{"compound": "AgLi₄NBr₂", "space_group": "R-3m", "method": "PBE0-1/3", "volume [Å³ per atom]": 16.2}
{"compound": "W₂CuNi", "space_group": "P4/mmm", "method": "PET-OMat-S (machine-learned potential)", "volume [Å³ per atom]": 13.7}
{"compound": "In2GaAlN4", "space_group": "P-42m", "system": "-1% biaxial strain in the (001) plane", "method": "HSE06 hybrid DFT", "calculated smallest direct gap [eV]": 1.909}
{"compound": "Zr₂Te₃SeCl₄", "space_group": "Cm", "system": "+1.5% shear deformation between [100] and [010]", "method": "PET-MAD-S 1.6 (machine-learned potential)", "lowest optical phonon at the zone centre (negative if imaginary) [cm⁻¹]": 43.80}
{"compound": "Ti₃W₅", "space_group": "C2", "method": "SevenNet-l3i5 (machine-learned potential)", "volume [Å³ per atom]": 16.0}
{"compound": "Sr₂SiF₈", "space_group": "C2/m", "system": "+2% uniaxial strain parallel to [001]", "method": "r2SCAN meta-GGA", "calculated band gap [eV]": 7.54}
{"compound": "ZrRu₂Si", "space_group": "Fm-3m", "system": "at a pressure of 3 GPa", "method": "LC-ωPBE", "calculated band gap [eV]": 5.21}
{"compound": "PbMgSSe", "space_group": "R3m", "method": "DFT-LDA", "calculated band gap [eV]": 0.55}
{"compound": "PdNiO₂", "space_group": "R-3m", "method": "GGA-PBEsol", "density of states within about 0.2 eV of the Fermi level [states/eV per atom]": 0.642, "mean Fermi velocity [10⁵ m/s]": 2.989}
{"compound": "ZnFe₇N₂", "space_group": "I4/mmm", "method": "PET-OMat-S (machine-learned potential)", "shear modulus (Hill average) [GPa]": 55.17, "Young's modulus (Hill average) [GPa]": 149.3, "elastic constant C11 [GPa]": 266.9, "elastic constant C12 [GPa]": 135.5, "elastic constant C13 [GPa]": 127.4, "elastic constant C33 [GPa]": 222.0}
{"compound": "MoSi2-type Zr₂Pd", "system": "+4.5% shear deformation between [110] and [001]", "method": "HSE06 hybrid DFT", "lowest optical phonon at the zone centre (negative if imaginary) [cm⁻¹]": 102.5}
{"compound": "Ir₃Ru", "space_group": "P4/mmm", "method": "HSE06 hybrid DFT", "density of states within about 0.2 eV of the Fermi level [states/eV per atom]": 0.715, "mean Fermi velocity [10⁵ m/s]": 7.901}